{"formula": "CsYMnBr6", "sg": "P312", "case": "(11-20) surface, 14.0 Å film", "xc": "DFT-PBEsol", "largest on-site spin moment [Bohr magnetons]": 4.468}
{"formula": "VSiO3", "sg": "C2/c", "case": "(001) surface, 9.9 Å film", "xc": "r2SCAN+D3(BJ)-ATM", "remark": "not the ground state", "largest on-site spin moment [Bohr magnetons]": 2.357}
{"formula": "AgNiO2", "sg": "C2/m", "case": "(100) surface, 15.6 Å film", "xc": "DFT-HSE06", "largest on-site spin moment [Bohr magnetons]": 0.895}
{"formula": "MnZnCr4S8", "sg": "F-43m", "xc": "DFT-PBEsol", "largest on-site spin moment [Bohr magnetons]": 3.729}
{"formula": "rhombohedral SrPuO4 (strontium plutonium oxide)", "sg": "R-3m, #166", "xc": "DFT-r2SCAN", "largest on-site spin moment [Bohr magnetons]": 2.237}
{"formula": "M-TaGdO4", "case": "substitutional F impurity at the O site (4-fold site), x_F = 6.25%", "xc": "DFT-r2SCAN", "largest on-site spin moment [Bohr magnetons]": 6.921}
{"formula": "monoclinic CoBaTe2O8", "sg": "C2/m, #12", "xc": "HISS", "largest on-site spin moment [Bohr magnetons]": 2.709}
{"formula": "rhombohedral CsReCl6 (cesium rhenium chloride)", "sg": "R-3, #148", "case": "(11-20)-oriented surface, film 4.7 angstroms in thickness", "xc": "DFT-HSE06", "largest on-site spin moment [Bohr magnetons]": 1.383}
{"formula": "orthorhombic CoC4N2H4Cl2", "sg": "Cmmm, #65", "case": "two-dimensional crystal, number of layers: 3", "xc": "DFT-HSE06", "largest on-site spin moment [Bohr magnetons]": 2.667}
{"formula": "CdI2-type SiS2", "sg": "P-3m1", "case": "Cu substituting for Si, 1 in 9", "xc": "MGGAC", "largest on-site spin moment [Bohr magnetons]": 0.334}
{"formula": "AgCd2GaS4", "sg": "Pmn21", "case": "Bi substituting for S (site 3 of 3), 1 in 16", "xc": "TPSS", "remark": "doubtful: differences from other cells or methods may come from unequal k-meshes, smearings or other settings", "largest on-site spin moment [Bohr magnetons]": 0.299}
{"formula": "SrNi2V2O8", "sg": "R-3", "xc": "DFT-r2SCAN", "largest on-site spin moment [Bohr magnetons]": 1.622}
{"formula": "Ca2ScOsO6", "sg": "P21/c", "xc": "r2SCAN+D3(BJ)-ATM", "remark": "not the ground state", "largest on-site spin moment [Bohr magnetons]": 1.602}
{"formula": "orthorhombic BaCoO3 (barium cobalt oxide)", "sg": "Cmcm, #63", "case": "(100)-oriented surface, film 5.7 angstroms in thickness", "xc": "r2SCAN+rVV10", "largest on-site spin moment [Bohr magnetons]": 2.001}
{"formula": "Sr3IrO6", "sg": "P21/c", "xc": "SOGGA", "remark": "not the ground state", "largest on-site spin moment [Bohr magnetons]": 1.539}
{"formula": "rhombohedral LiMnCl3 (lithium manganese chloride)", "sg": "R-3, #148", "xc": "SCAN", "largest on-site spin moment [Bohr magnetons]": 4.511}
{"formula": "MnS2", "sg": "P63mc", "case": "sheet, 4 layers", "xc": "r2SCAN+rVV10", "largest on-site spin moment [Bohr magnetons]": 3.161}
{"formula": "tetragonal Fr2MnCl4 (francium manganese chloride)", "sg": "I4/mmm, #139", "xc": "DFT-PBEsol", "largest on-site spin moment [Bohr magnetons]": 4.353}
{"formula": "trigonal MnS2O6F2", "sg": "P-3, #147", "xc": "LDA+U", "largest on-site spin moment [Bohr magnetons]": 4.642, "polycrystalline shear modulus in the Voigt-Reuss-Hill approximation [GPa]": 17.28, "isotropic Young's modulus in the Voigt–Reuss–Hill (VRH) scheme [GPa]": 43.97, "elastic constant C11 [GPa]": 54.42, "elastic constant C12 [GPa]": 10.81, "elastic constant C13 [GPa]": 27.32}
{"formula": "rhombohedral Zn13AgTi14O42 (zinc silver titanium oxide)", "sg": "R3, #146", "xc": "DFT (LDA)", "largest on-site spin moment [Bohr magnetons]": 0.383}
{"formula": "rhombohedral CaMnIn4Se8 (calcium manganese indium selenide)", "sg": "R3m, #160", "xc": "HSE03", "largest on-site spin moment [Bohr magnetons]": 4.497}
{"formula": "cubic Sr2RuAlO6 (strontium ruthenium aluminum oxide)", "sg": "Fm-3m, #225", "case": "substitutional La impurity at the Sr site, substitution level 1/8", "xc": "DFT-r2SCAN", "remark": "not the ground state", "largest on-site spin moment [Bohr magnetons]": 1.818}
{"formula": "monoclinic CaCrF5 (calcium chromium fluoride)", "sg": "C2/c, #15", "xc": "r2SCAN+rVV10", "largest on-site spin moment [Bohr magnetons]": 2.365}
{"formula": "monoclinic ScMnF5 (scandium manganese fluoride)", "sg": "C2/c, #15", "xc": "optPBE-vdW", "largest on-site spin moment [Bohr magnetons]": 4.560}